{"formula": "BaCu₂As₂", "sg": "I4/mmm, #139", "case": "r2SCAN-optimized geometry", "xc": "HSE06 hybrid DFT", "product of bulk resistivity and electron mean free path for current along a, with constant mean free path [×10⁻¹⁶ Ω m²]": 13.6, "ρ₀λ product along c (constant mean free path approximation) [×10⁻¹⁶ Ω m²]": 28.4, "resistivity scaling figure of merit ρλ (constant-λ approximation, from orientation-averaged σ) [×10⁻¹⁶ Ω m²]": 16.4}
{"formula": "LaIrSi", "sg": "P213", "case": "r2SCAN structure", "xc": "HSE06 hybrid DFT", "ρ₀λ figure of merit in the constant-mean-free-path approximation [×10⁻¹⁶ Ω m²]": 34.6}
{"formula": "TiRhSi", "sg": "Pnma, #62", "case": "after r2SCAN structural relaxation, unit cell with b < a < c", "xc": "r2SCAN + SOC", "product of bulk resistivity and electron mean free path for current along a, with constant mean free path [×10⁻¹⁶ Ω m²]": 21.8, "ρλ along the b axis at constant λ [×10⁻¹⁶ Ω m²]": 14.8, "ρ₀λ product along c (constant mean free path approximation) [×10⁻¹⁶ Ω m²]": 13.2, "resistivity scaling figure of merit ρλ (constant-λ approximation, from orientation-averaged σ) [×10⁻¹⁶ Ω m²]": 15.9}
{"formula": "Ni₂CuSb", "sg": "Fm3̄m, #225", "case": "r2SCAN-optimized geometry", "xc": "DFT (PBEsol)", "remark": "the lattice has imaginary phonons at 295 K in one or more functionals", "ρ₀λ figure of merit in the constant-mean-free-path approximation [×10⁻¹⁶ Ω m²]": 7.64}
{"formula": "CuAu3", "sg": "Pm-3m", "case": "r2SCAN structure", "xc": "DFT (PBEsol)", "ρ₀λ figure of merit in the constant-mean-free-path approximation [×10⁻¹⁶ Ω m²]": 10.7}
{"formula": "LaRu₂Al₂B", "sg": "P4/mmm, #123", "case": "r2SCAN-optimized geometry", "xc": "LAK", "product of bulk resistivity and electron mean free path for current along a, with constant mean free path [×10⁻¹⁶ Ω m²]": 27.2, "ρ₀λ product along c (constant mean free path approximation) [×10⁻¹⁶ Ω m²]": 19.5, "resistivity scaling figure of merit ρλ (constant-λ approximation, from orientation-averaged σ) [×10⁻¹⁶ Ω m²]": 24.0}
{"formula": "khatyrkite (copper dialuminide)", "case": "r2SCAN-optimized geometry", "xc": "LAK", "product of bulk resistivity and electron mean free path for current along a, with constant mean free path [×10⁻¹⁶ Ω m²]": 8.56, "ρ₀λ product along c (constant mean free path approximation) [×10⁻¹⁶ Ω m²]": 7.02, "resistivity scaling figure of merit ρλ (constant-λ approximation, from orientation-averaged σ) [×10⁻¹⁶ Ω m²]": 7.98}
{"formula": "LiNi₂Si", "sg": "Fm3̄m, #225", "case": "r2SCAN-optimized geometry", "xc": "DFT (PBEsol)", "ρ₀λ figure of merit in the constant-mean-free-path approximation [×10⁻¹⁶ Ω m²]": 6.28}
{"formula": "Ca₃Ni₄Ga₄", "sg": "I4̄3m, #217", "case": "r2SCAN-optimized geometry", "xc": "LAK", "ρ₀λ figure of merit in the constant-mean-free-path approximation [×10⁻¹⁶ Ω m²]": 22.4}
{"formula": "MgCu2-type Al₂Ca", "xc": "LAK", "remark": "not checked against measurements", "ρ₀λ figure of merit in the constant-mean-free-path approximation [×10⁻¹⁶ Ω m²]": 11.7}
{"formula": "CaZn₅", "sg": "P6/mmm, #191", "xc": "RPBE", "remark": "not checked against measurements", "product of bulk resistivity and electron mean free path for current along a, with constant mean free path [×10⁻¹⁶ Ω m²]": 12.8, "ρ₀λ product along c (constant mean free path approximation) [×10⁻¹⁶ Ω m²]": 10.9, "ρλ averaged over directions at constant λ [×10⁻¹⁶ Ω m²]": 12.1}
{"formula": "Zr2NiP2", "sg": "P63/mmc", "case": "r2SCAN structure", "xc": "LAK", "product of bulk resistivity and electron mean free path for current along a, with constant mean free path [×10⁻¹⁶ Ω m²]": 42.5, "ρ₀λ product along c (constant mean free path approximation) [×10⁻¹⁶ Ω m²]": 49.0, "resistivity scaling figure of merit ρλ (constant-λ approximation, from orientation-averaged σ) [×10⁻¹⁶ Ω m²]": 44.5}
{"formula": "TaRhGe", "sg": "Pnma, #62", "case": "after r2SCAN structural relaxation, unit cell with b < a < c", "xc": "r2SCAN + SOC", "product of bulk resistivity and electron mean free path for current along a, with constant mean free path [×10⁻¹⁶ Ω m²]": 65.7, "ρλ along the b axis at constant λ [×10⁻¹⁶ Ω m²]": 57.4, "ρ₀λ product along c (constant mean free path approximation) [×10⁻¹⁶ Ω m²]": 92.5, "resistivity scaling figure of merit ρλ (constant-λ approximation, from orientation-averaged σ) [×10⁻¹⁶ Ω m²]": 69.1}
{"formula": "LuNiAl₂", "sg": "Cmcm, #63", "case": "crystal structure from r2SCAN, cell edges a, c, b in order of increasing length", "xc": "r2SCAN + SOC", "product of bulk resistivity and electron mean free path for current along a, with constant mean free path [×10⁻¹⁶ Ω m²]": 11.6, "ρλ along the b axis at constant λ [×10⁻¹⁶ Ω m²]": 18.5, "ρ₀λ product along c (constant mean free path approximation) [×10⁻¹⁶ Ω m²]": 25.9, "resistivity scaling figure of merit ρλ (constant-λ approximation, from orientation-averaged σ) [×10⁻¹⁶ Ω m²]": 16.8}
{"formula": "SrBi₃", "sg": "Pm3̄m, #221", "case": "r2SCAN-optimized geometry", "xc": "DFT (PBEsol)", "remark": "without dispersion, so weakly bound layers or chains may lie too far apart", "ρ₀λ figure of merit in the constant-mean-free-path approximation [×10⁻¹⁶ Ω m²]": 13.1}
{"formula": "CoSn-type RhPb", "case": "r2SCAN-optimized geometry", "xc": "HSE06 hybrid DFT", "product of bulk resistivity and electron mean free path for current along a, with constant mean free path [×10⁻¹⁶ Ω m²]": 53.0, "ρ₀λ product along c (constant mean free path approximation) [×10⁻¹⁶ Ω m²]": 6.74, "resistivity scaling figure of merit ρλ (constant-λ approximation, from orientation-averaged σ) [×10⁻¹⁶ Ω m²]": 16.1}
{"formula": "Mo3Ni2N", "sg": "P4132", "case": "r2SCAN structure", "xc": "LAK", "ρ₀λ figure of merit in the constant-mean-free-path approximation [×10⁻¹⁶ Ω m²]": 42.9}
{"formula": "YPdGa₂", "sg": "Cmcm, #63", "case": "crystal structure from r2SCAN, cell edges a, c, b in order of increasing length", "xc": "DFT (PBEsol)", "product of bulk resistivity and electron mean free path for current along a, with constant mean free path [×10⁻¹⁶ Ω m²]": 13.9, "ρλ along the b axis at constant λ [×10⁻¹⁶ Ω m²]": 17.2, "ρ₀λ product along c (constant mean free path approximation) [×10⁻¹⁶ Ω m²]": 16.7, "resistivity scaling figure of merit ρλ (constant-λ approximation, from orientation-averaged σ) [×10⁻¹⁶ Ω m²]": 15.8}
{"formula": "BaGaGe", "sg": "P63/mmc", "case": "r2SCAN structure", "xc": "HSE06 hybrid DFT", "product of bulk resistivity and electron mean free path for current along a, with constant mean free path [×10⁻¹⁶ Ω m²]": 24.4, "ρ₀λ product along c (constant mean free path approximation) [×10⁻¹⁶ Ω m²]": 28.4, "resistivity scaling figure of merit ρλ (constant-λ approximation, from orientation-averaged σ) [×10⁻¹⁶ Ω m²]": 25.6}
{"formula": "Nb₄CuSi", "sg": "P4/mcc, #124", "case": "r2SCAN-optimized geometry", "xc": "r2SCAN meta-GGA", "product of bulk resistivity and electron mean free path for current along a, with constant mean free path [×10⁻¹⁶ Ω m²]": 18.8, "ρ₀λ product along c (constant mean free path approximation) [×10⁻¹⁶ Ω m²]": 9.23, "resistivity scaling figure of merit ρλ (constant-λ approximation, from orientation-averaged σ) [×10⁻¹⁶ Ω m²]": 14.0}
{"formula": "Nb₂AlC MAX phase", "case": "r2SCAN-optimized geometry", "xc": "r2SCAN + SOC", "product of bulk resistivity and electron mean free path for current along a, with constant mean free path [×10⁻¹⁶ Ω m²]": 9.93, "ρ₀λ product along c (constant mean free path approximation) [×10⁻¹⁶ Ω m²]": 43.4, "resistivity scaling figure of merit ρλ (constant-λ approximation, from orientation-averaged σ) [×10⁻¹⁶ Ω m²]": 13.4}
{"formula": "B20 PdAl", "xc": "r2SCAN + SOC", "remark": "not checked against measurements", "ρ₀λ figure of merit in the constant-mean-free-path approximation [×10⁻¹⁶ Ω m²]": 18.7}
{"formula": "SrCuP", "sg": "P6₃/mmc, #194", "case": "r2SCAN-optimized geometry", "xc": "DFT (PBEsol)", "remark": "it has a gap, or nearly one, in some functional, so may be no metal", "product of bulk resistivity and electron mean free path for current along a, with constant mean free path [×10⁻¹⁶ Ω m²]": 87.9, "ρ₀λ product along c (constant mean free path approximation) [×10⁻¹⁶ Ω m²]": 284, "resistivity scaling figure of merit ρλ (constant-λ approximation, from orientation-averaged σ) [×10⁻¹⁶ Ω m²]": 114}
{"formula": "LuAg2", "sg": "I4/mmm", "case": "r2SCAN structure", "xc": "HSE06 hybrid DFT", "product of bulk resistivity and electron mean free path for current along a, with constant mean free path [×10⁻¹⁶ Ω m²]": 16.1, "ρ₀λ product along c (constant mean free path approximation) [×10⁻¹⁶ Ω m²]": 16.8, "resistivity scaling figure of merit ρλ (constant-λ approximation, from orientation-averaged σ) [×10⁻¹⁶ Ω m²]": 16.3}